{"compound": "wurtzite GaN", "space_group": "P63mc", "system": "Li on Ga's site, charge -1, spin 1/2, about C3v symmetry, nucleus: Ga with 4 N at 1.93 to 1.96 Å, 1.94 Å from the atom with the most spin, mean of 3 alike", "method": "HSE", "nuclear quadrupole coupling constant (NQCC) of gallium-69 [MHz]": 15.6, "EFG asymmetry (V_xx − V_yy)/V_zz": 0.32, "N↑ − N↓ in the atom's Voronoi cell [electrons]": -0.006, "l = 0 projected spin population in the atom's PAW sphere [electrons]": -0.005, "p-orbital spin population in the atom's PAW sphere [electrons]": -0.011, "d-projected spin magnetization within the atom's PAW sphere [electrons]": 0.008}